{"compound": "Mo3Al", "space_group": "Pm-3n", "system": "point defect Si_Al, chemical-potential range limited by precipitation of the pure elements or by vacancies forming spontaneously, without other compounds as competing phases", "method": "optB86b-vdW on r2SCAN geometries", "remark": "not checked against measurements", "solution energy of Si under Mo-rich conditions, relative to bulk Si [eV]": -1.23, "solution energy of Si under Al-rich conditions, relative to bulk Si [eV]": -0.32}
{"compound": "NbN", "space_group": "P-6m2", "system": "Fe on N's site", "method": "optB86b-vdW on r2SCAN geometries", "remark": "not checked against measurements", "defect formation energy of dissolved Fe, chemical potentials set by bulk Fe and N2 [eV]": 8.24}
{"compound": "WN", "space_group": "Pm-3m", "system": "point defect Bi_N, chemical-potential range limited by precipitation of the pure elements or by vacancies forming spontaneously, without other compounds as competing phases", "method": "PBEsol on r2SCAN geometries", "remark": "not checked against measurements", "solution energy of Bi under W-rich conditions, relative to bulk Bi [eV]": 8.24, "solution energy of Bi under N-rich conditions, relative to bulk Bi [eV]": 9.33}
{"compound": "an extra Mg atom in hydrogenated amorphous carbon (a-C:H) with 36% H", "system": "charge 0, mean over cells' lowest sites", "method": "r2SCAN", "remark": "not checked against measurements; the glass is a bond-switching model; the glass settled further in some cells", "solution energy with respect to elemental bulk Mg [eV]": 1.12, "incorporation energy relative to an isolated Mg atom [eV]": -0.59}
{"compound": "TiB2", "space_group": "P6/mmm", "system": "Cl at a vacancy trap on the Ti sublattice, Cl coordinated by 6 B and 2 Ti, vacancy formation energy included, Cl referenced to Cl2 gas and removed Ti to elemental Ti", "method": "RPBE on rescaled r2SCAN geometries", "remark": "not checked against measurements", "solution energy without ZPE correction [eV]": 10.23, "solution energy including r2SCAN zero-point energy [eV]": 10.27}
{"compound": "V", "space_group": "Im-3m", "system": "interstitial Cl, most stable site, Cl next to 6 V, Cl taken from HCl with release of H2", "method": "r2SCAN", "remark": "not checked against measurements; run without spin, though r2SCAN would give the crystal moments", "solution energy without ZPE correction [eV]": 1.71, "heat of solution with zero-point correction [eV]": 1.73}
{"compound": "additional cobalt atom in the amorphous Y2Si2O7 matrix", "system": "charge state +1, EF at midgap, averaged over the lowest-energy site of each cell", "method": "DD-PBE0 on r2SCAN geometries", "remark": "not checked against measurements; a learned potential made the glass", "incorporation energy relative to an isolated Co atom [eV]": -2.56}
{"compound": "additional vanadium atom in the amorphous TaB2 matrix", "system": "starting positions at the largest voids, after relaxation, mean over sites", "method": "PBEsol on r2SCAN geometries", "remark": "not checked against measurements; a learned potential made the glass", "solution energy with respect to elemental bulk V [eV]": -0.96}
{"compound": "a-MgSiO3", "system": "one Ar atom, guest in the most stable position of one cell, its centre 2.69 Å from the nearest atom of the empty glass, nearest guest–host pair Ar–O at 2.82 Å", "method": "rev-vdW-DF2 on r2SCAN+rVV10 geometries", "remark": "not checked against measurements; a learned potential made the glass", "insertion energy (from the gas phase, negative when bound) [eV]": 0.06}
{"compound": "RuAl", "space_group": "Pm-3m", "system": "point defect Bi_Ru, chemical-potential range limited by precipitation of the pure elements or by vacancies forming spontaneously, without other compounds as competing phases", "method": "RPBE on r2SCAN geometries", "remark": "not checked against measurements; may not be converged with the cell's size", "solution energy of Bi under Ru-rich conditions, relative to bulk Bi [eV]": 2.72, "solution energy of Bi under Al-rich conditions, relative to bulk Bi [eV]": 1.45}
{"compound": "Ti3SiC2", "space_group": "P63/mmc", "system": "point defect Pd_C", "method": "RPBE on r2SCAN geometries", "remark": "not checked against measurements", "dissolution energy of Pd with bulk Pd and diamond as reference states [eV]": 4.92}
{"compound": "TaN", "space_group": "P-62m", "system": "point defect Mg_Ta, most stable of the symmetry-inequivalent sites, chemical-potential limits from the pure elements or the onset of spontaneous vacancies, other compounds neglected", "method": "RPBE on r2SCAN geometries", "remark": "not checked against measurements; may not be converged with the cell's size", "solution energy of Mg under Ta-rich conditions, relative to bulk Mg [eV]": 0.41, "solution energy of Mg under N-rich conditions, relative to bulk Mg [eV]": -1.56}
{"compound": "Zr", "space_group": "P63/mmc", "system": "Sb on Zr's site", "method": "PBEsol on r2SCAN geometries", "remark": "not checked against measurements", "Sb defect formation energy (reference: elemental bulk Sb) [eV]": -1.60}
{"compound": "OsAl", "space_group": "Pm-3m", "system": "point defect In_Al, chemical-potential range limited by precipitation of the pure elements or by vacancies forming spontaneously, without other compounds as competing phases", "method": "RPBE on r2SCAN geometries", "remark": "not checked against measurements", "solution energy of In under Os-rich conditions, relative to bulk In [eV]": 1.92, "solution energy of In under Al-rich conditions, relative to bulk In [eV]": 2.65}
{"compound": "interstitial Rh atom in normal-density a-SiO2 generated by bond switching", "system": "charge state +3, EF at midgap, averaged over the lowest-energy site of each cell", "method": "r2SCAN+rVV10 on r2SCAN geometries", "remark": "not checked against measurements; the glass is a bond-switching model", "solution energy with respect to elemental bulk Rh [eV]": 10.68, "incorporation energy relative to an isolated Rh atom [eV]": 4.89}
{"compound": "PtAl2", "space_group": "Fm-3m", "system": "Y on Al's site, rich limits set by the pure elements or spontaneous vacancies, ignoring other compounds", "method": "optB86b-vdW on r2SCAN geometries", "remark": "not checked against measurements; may not be converged with the cell's size", "solution energy of Y under Pt-rich conditions, relative to bulk Y [eV]": -0.85, "solution energy of Y under Al-rich conditions, relative to bulk Y [eV]": 0.47}
{"compound": "additional cobalt atom in the amorphous TeO2 matrix", "system": "charge state +3, EF at midgap, averaged over the lowest-energy site of each cell", "method": "PBEsol on r2SCAN geometries", "remark": "not checked against measurements; a learned potential made the glass", "solution energy with respect to elemental bulk Co [eV]": 1.06, "incorporation energy relative to an isolated Co atom [eV]": -4.76}
{"compound": "Ni2Al3", "space_group": "P-3m1", "system": "point defect Li_Al, lowest-energy inequivalent site", "method": "optB86b-vdW on r2SCAN geometries", "remark": "not checked against measurements", "heat of solution of lithium (references: bulk Li and bulk Al) [eV]": 1.29}
{"compound": "amorphous TiSi2O6", "system": "one He atom, at one cell's lowest site, centred 2.87 Å from the nearest atom of the undisturbed glass, closest contact He to O 3.11 Å", "method": "r2SCAN+rVV10", "remark": "not checked against measurements; a learned potential made the glass; bonds of the glass change; counted from a lower form of the glass", "insertion energy (from the gas phase, negative when bound) [eV]": -0.05, "ΔZPE of dissolution [eV]": 0.01}
{"compound": "MoP", "space_group": "P-6m2", "system": "point defect Sn_P, chemical-potential range limited by precipitation of the pure elements or by vacancies forming spontaneously, without other compounds as competing phases", "method": "RPBE on r2SCAN geometries", "remark": "not checked against measurements", "solution energy of Sn under Mo-rich conditions, relative to bulk Sn [eV]": 1.79, "solution energy of Sn under P-rich conditions, relative to bulk Sn [eV]": 3.04}
{"compound": "RhAl", "space_group": "Pm-3m", "system": "point defect Mg_Al, chemical-potential range limited by precipitation of the pure elements or by vacancies forming spontaneously, without other compounds as competing phases", "method": "optB86b-vdW on r2SCAN geometries", "remark": "not checked against measurements", "solution energy of Mg under Rh-rich conditions, relative to bulk Mg [eV]": -1.55, "solution energy of Mg under Al-rich conditions, relative to bulk Mg [eV]": 0.18}
{"compound": "a-Hf2Si2O5N2", "system": "one N2 molecule, guest in the most stable position of one cell, its centre 2.57 Å from the nearest atom of the empty glass, nearest guest–host pair N–O at 2.50 Å", "method": "r2SCAN+rVV10", "remark": "not checked against measurements; a learned potential made the glass", "insertion energy (from the gas phase, negative when bound) [eV]": 0.87, "ΔZPE of dissolution [eV]": 0.07}
{"compound": "additional cobalt atom in the amorphous Nb2O5 matrix", "system": "charge state +2, EF at midgap, averaged over the lowest-energy site of each cell", "method": "PBEsol on r2SCAN geometries", "remark": "not checked against measurements; a learned potential made the glass", "solution energy with respect to elemental bulk Co [eV]": -0.40, "incorporation energy relative to an isolated Co atom [eV]": -6.22}
{"compound": "Ti2CN", "space_group": "I41/amd", "system": "point defect O_i, most stable site, O takes a site of N and pushes that atom out, O next to 6 Ti and 1 C, one N atom moved from its own site to a site of C, host C displaced off the lattice sites, O taken from H2O with release of H2", "method": "r2SCAN", "remark": "not checked against measurements; the lowest interstitial has a host atom off its site, which may take a high barrier to reach; in the undisturbed crystal it would dissolve less, bind to vacancies much more strongly and perhaps move faster", "solution energy without ZPE correction [eV]": 3.22, "heat of solution with zero-point correction [eV]": 2.99}
{"compound": "a-GeSe2", "system": "one H2 molecule, guest in the most stable position of one cell, its centre 3.24 Å from the nearest atom of the empty glass, nearest guest–host pair H–Se at 3.01 Å", "method": "r2SCAN+rVV10", "remark": "not checked against measurements; a learned potential made the glass", "insertion energy (from the gas phase, negative when bound) [eV]": -0.12, "ΔZPE of dissolution [eV]": 0.06}
{"compound": "RhSi", "space_group": "Pnma", "system": "point defect Ca_Si, chemical-potential range limited by precipitation of the pure elements or by vacancies forming spontaneously, without other compounds as competing phases", "method": "r2SCAN", "remark": "not checked against measurements", "solution energy of Ca under Rh-rich conditions, relative to bulk Ca [eV]": 0.96, "solution energy of Ca under Si-rich conditions, relative to bulk Ca [eV]": 2.66}
{"compound": "NbSi2", "space_group": "P6222", "system": "point defect Pt_Nb, chemical-potential range limited by precipitation of the pure elements or by vacancies forming spontaneously, without other compounds as competing phases", "method": "PBEsol on r2SCAN geometries", "remark": "not checked against measurements", "solution energy of Pt under Nb-rich conditions, relative to bulk Pt [eV]": 1.66, "solution energy of Pt under Si-rich conditions, relative to bulk Pt [eV]": -0.31}
{"compound": "Al", "space_group": "Fm-3m", "system": "point defect Sb_Al", "method": "PBEsol on r2SCAN geometries", "remark": "not checked against measurements", "Sb defect formation energy (reference: elemental bulk Sb) [eV]": 1.00}
{"compound": "HfC", "space_group": "Fm-3m", "system": "point defect Os_C, chemical-potential range limited by precipitation of the pure elements or by vacancies forming spontaneously, without other compounds as competing phases", "method": "optB86b-vdW on r2SCAN geometries", "remark": "not checked against measurements", "solution energy of Os under Hf-rich conditions, relative to bulk Os [eV]": 6.38, "solution energy of Os under C-rich conditions, relative to bulk Os [eV]": 7.80}
{"compound": "HfB2", "space_group": "P6/mmm", "system": "Bi on B's site", "method": "r2SCAN", "remark": "not checked against measurements; may not be converged with the cell's size", "heat of solution of bismuth (references: bulk Bi and bulk B) [eV]": 11.77}
{"compound": "Mo3Si", "space_group": "Pm-3n", "system": "W on Si's site, rich limits set by the pure elements or spontaneous vacancies, ignoring other compounds", "method": "PBEsol on r2SCAN geometries", "remark": "not checked against measurements", "solution energy of W under Mo-rich conditions, relative to bulk W [eV]": 1.00, "solution energy of W under Si-rich conditions, relative to bulk W [eV]": 2.48}
{"compound": "Ti2AlN", "space_group": "P63/mmc", "system": "point defect Au_i", "method": "PBEsol on r2SCAN geometries", "remark": "not checked against measurements", "Au defect formation energy (reference: elemental bulk Au) [eV]": 1.47}